Calculated properties

crystal & symmetry & case & functional & remark & result & experiment \\
\hline
1T-PdSe2 & P-3m1 & started as C2/m & r2SCAN+D3(BJ) & - & calculated VBM–CBM gap 0.0 eV & PdSe2 (Pbca): band gap 0.4 eV (thermal gap) \\
Cu2SnIn & P-6m2 & - & LDA & doubtful & E − E(P-3m1 order, 50% unlike pairs) -5.752 meV/atom & - \\
SnZn2PbS4 & Pmmm & - & PET-MAD-S 1.6 (machine-learned potential) & - & mean atomic volume 21 Å³/atom & - \\
CS2 & P4_2/mnm & at 1.5 GPa & HSE06+D3(BJ) & - & calculated VBM–CBM gap 3.2 eV & - \\
AlPdSr & P-62m & - & AM05 & - & mean atomic volume 22 Å³/atom & - \\
KGaPbS4 & I-4 & - & r²SCAN & - & calculated VBM–CBM gap 2.0 eV & - \\
CaSrSTe & R3m & - & GGA-PBEsol & - & hole effective mass mh* harmonically averaged over directions 0.390 mₑ; G_VRH 28.98 GPa; Hill Young's modulus EH 71.84 GPa; second-order elastic constant C11 80.71 GPa; second-order elastic constant C12 25.18 GPa & - \\
ordered Cd0.5Zn0.5Te & Pna2_1 & - & BLYP+D3(BJ) & - & hole effective mass mh* harmonically averaged over directions 0.194 mₑ & - \\
Ag3YSb2 & P-3m1 & - & mTASK & - & calculated direct gap Eg,dir 0.941 eV & - \\
Sc5PtAg4 & P4/mmm & - & r²SCAN & - & G_VRH 39.21 GPa; Hill Young's modulus EH 103.8 GPa; second-order elastic constant C11 140.9 GPa; second-order elastic constant C12 77.38 GPa; second-order elastic constant C13 77.98 GPa; second-order elastic constant C33 132.5 GPa & - \\
Cu4CdS5 & I-4 & - & HSE06 & doubtful: it includes the strain energy of another functional's geometry & ΔHf -0.2 eV per atom & - \\
LaMg2Ba & Fm-3m & - & SevenNet-0 (machine-learned potential) & - & bulk modulus K 23 GPa & - \\